Calculated properties

BaMnF4 (#140) / DFT-HSE06 / theoretical band gap: 4.76 eV